Computed values

hybrid DFT (HSE06) run on orthorhombic-phase (100) HfO2 on top of a-Al2O3, Al atom (bonded to 5 O at 1.76 to 1.95 Å; 5.0 Å into the amorphous Al2O3 from the interface) in a stack (remark: one small model of the interface) finished: aluminum partial atomic charge (IAO scheme, ground state) = 1.31 e
DFT (r2SCAN) run on amorphous indium gallium oxide with an atomic In:Ga ratio of 3:1, In atom (bonded to 5 O; to 6 O without the defect; 2.51 Å from the defect) at interstitial H (charge +1; as a hydroxyl; nearest metals Ga at 2.4 Å, In at 2.5 Å, Ga at 2.5 Å, In at 2.6 Å and In at 3.3 Å) (remark: such values missed their lab check, which had only other elements; a learned potential made the glass) finished: ¹¹⁵In quadrupole coupling C_Q (eQV_zz/h) = 168 MHz, EFG tensor asymmetry = 0.71
DFT (r2SCAN) run on (100) twin boundary in the monoclinic phase of ZrO2 (remark: not checked against measurements) finished: γ_GB = 0.066 J/m^2, volume expansion per unit grain boundary area = 0.01 angstrom
a collision-limit estimate on ωB97M-V//PBE0-D3(BJ) run on gas-phase reaction ZrMe4 → ZrMe3 + Me (remark: not checked against measurements) finished: log10 of an upper bound on the high-pressure rate constant in s⁻¹ at 200 °C = -16.5, log10 of an upper bound on the high-pressure rate constant in s⁻¹ at 300 °C = -10.4, log10 of an upper bound on the high-pressure rate constant in s⁻¹ at 400 °C = -6.1
r2SCAN+rVV10 run on α-cristobalite SiO2(101) with 4.9 single silanols per nm², etch step (*CH2)SiF2(CH3) + HF(g) + NH3(g) → *CH3 + NH3(g) + SiF3(CH3)(g) (HF breaking the last Si-C back bond, with NH3 as the proton's relay), 1.63 nm² cell (remark: the saddle covers only a later part of the step) finished: difference in outward supercell dipole between the transition state and the starting surface (TS minus surface) = 0.19 e Å
transition-state theory on r2SCAN+rVV10 run on threefold-coordinated (sp²) amorphous BN, reaction B-N + HF → B-F + H-N of one molecule with one B-N bond, one bond selected for low E_TS, r = 1.48 Å, CN(attacked B) = 3 N, CN(leaving N) = 3 B, θ(B–N–B) = 102° and 143° relative to the bond (remark: not checked against measurements; the glass is a bond-switching model; the highest of 2 saddles; the H passes by way of another atom; no tunnelling or back reaction) finished: log10(A/s⁻¹) at 900 °C (ZPE term included in A) = 12.1
LC-ωPBE-D3(BJ)/SMD//B3LYP-D4 run on aqueous hydrolysis of the silicon–nitrogen bond by H2O in silicon nitride modeled as the Si(OH)3-NHSiF3 cluster, model with 3 extra explicit waters, reacting associatively in pure water (remark: this method missed its lab check; ωB97M-V's Si-N barriers are far below those from measured etch rates) finished: ΔG‡(25 °C, largest rise from reactants or any earlier minimum) = 85.3 kJ mol⁻¹, log10(k_Eyring/s⁻¹) per bond at 25 °C in pure water = -2.1
LAK on r2SCAN geometries run on a-InGaZnO4, Ga atom (bonded to 5 O; 2.99 Å from the defect) at an O vacancy (charge 0; the missing O was bonded to 2 Ga and 1 Zn; nearest metals Ga at 1.1 Å, Zn at 2.1 Å, Ga at 2.8 Å, Ga at 3.0 Å and Ga at 3.2 Å) (remark: such values missed their lab check; a learned potential made the glass) finished: ⁷¹Ga QCC (C_Q) = -15.8 MHz